DFT results

A (110)-oriented surface of Ga$_{2}$GeTe [I-42d] (film thickness 8.4 Å) was studied in PBEsol, where its CBM depth below vacuum equals 4.1 eV.
A (110)-oriented surface of Ge$_{2}$STe [P2$_{1}$/m] (film thickness 9.9 Å) was studied in HSEsol+SOC, where its CBM depth below vacuum equals 4.2 eV.
Within PBEsol+D3, a (100) film of BaGaAlTe$_{4}$ (film thickness ~8 Å, plane indexed on the ordered lattice) is found to have a CBM depth below vacuum of 3.7 eV.
Within LDA, a sheet of In$_{2}$SiS$_{3}$ [P-1] (2 ML) is found to have a CBM depth below vacuum of 3.1 eV.
A (110)-oriented surface of cesium iodate [Pmn2$_{1}$] (film thickness 15.0 Å) was studied in PBEsol, where its CBM depth below vacuum equals 2.8 eV.
A (100)-oriented surface of MgZn$_{2}$S$_{3}$ [Cmc2$_{1}$] (film thickness 5.8 Å) was studied in TASK, where its CBM depth below vacuum equals 2.0 eV.
A (110)-oriented surface of Cs$_{2}$Pt$_{2}$NiSe$_{4}$ [Fmmm] (film thickness 5.7 Å) was studied in HSE06, where its CBM depth below vacuum equals 3.4 eV.
The (100) surface of In3Ga2P5 [I-4m2] (6.0 Å film) was studied in HSE06, where its CBM depth below vacuum equals 4.5 eV.